First-principles data

According to r2SCAN+rVV10, NaCrP2Se6 [C2] has a spontaneous magnetization of 0.15 T.
At the HSE06 level, Se on Si's site next to interstitial Si in diamond cubic Si [Fd-3m] (remark: Se_Si–Si_i(0) has rearranged away from the named sites; shallow levels aren't counted) shows a stable charge state for all Fermi levels in the gap of 0 e.
According to r²SCAN, a random alloy of (Ti0.75Nb0.25)2GaC [P6_3/mmc] has a mean atomic volume of 13.8 A^3/atom.
At the HSE06 level, sodium cyanide phase III(010) (top layer NaCN, then NaCN, from the bulk band edges) shows an ionisation energy of 7.74 eV.
At the r2SCAN+rVV10 level, Fe2VS3 [P21/m] shows an E_exf per unit area of 20.2 meV Å⁻², an exfoliation energy of 62 meV/atom, a monolayer IP of 5.44 eV and an electron affinity of an isolated layer of 5.00 eV.
According to r²SCAN, the (021) surface of B33 HfPt [Cmcm] (ending in Pt over Hf) has a workfunction of 3.68 eV.
At the r2SCAN+rVV10 level, the (10-110) surface plane of TaSe2 (tantalum(IV) selenide) [R-3m] (top layer half a layer of Se, then Ta) shows a surface energy σ of 0.35 J/m^2.
According to r2SCAN+rVV10, ordered Mg0.75Cd0.25Te(114) [P-4m2] (top layer Mg3CdTe4, then Mg3CdTe4) has an average surface stress (f_xx + f_yy)/2 (positive in tension) of 0.2 N/m.
At the r2SCAN with HSE06 band edges level, a phosphorus vacancy in SrSi7P10 [P1] (1a (0.55, 0.16, 0.91)) shows a number of unpaired electrons (q = +1) of 0.00, a number of unpaired electrons (q = 0) of 1 and a number of unpaired electrons (q = -1) of 0.00.
According to r2SCAN+rVV10, Li(O2)4(010) [P2/m] (top layer 2 O, then 2 O and LiO2) has a workfunction of 5.51 eV.
According to r2SCAN+rVV10 with HSE06 band edges, a gallium antisite on the mercury site in HgGa4Sb4Te [R3m] (growth conditions giving the lowest defect formation energy) has a formation energy in the +1 charge state with the Fermi level at the valence band maximum of -0.22 eV, a formation energy in the 0 charge state with the Fermi level at the valence band maximum of 0.35 eV and a formation energy in the -1 charge state with the Fermi level at the valence band maximum of 1.68 eV.
According to r2SCAN+rVV10, C7H5LaO7S(100) [P-1] (top layer H (out of 4 H), then H, O, O, O, C, 3 H (out of 4 H) and LaO, from the bulk band edges) has an ionisation energy of 6.40 eV.